Computed values

formula	symmetry	system	theory	computed E_g [eV]
TiPt4Al3	I4/mmm	-	hybrid DFT (HSE06)	0.00
ZrAgSn	F-43m	-	rev-vdW-DF2	0.00
K2GaH5	No. 123	-	PBEsol+D3(BJ)	0.87
InAl2As3	Imm2	-3.6% biaxial strain in the (001) plane	DFT (PBEsol)	1.02
Mo2CrMn3	No. 166	+1% biaxial strain in the (0001) plane, other dimensions held	hybrid DFT (HSE06)	0.00
Sc3TiIr4	P4/mmm	-	hybrid DFT (HSE06)	0.00
Mg2AlNbO6	Fm-3m	-	mBJ	4.17
Mg2VO4	No. 12	-	HSE12	3.98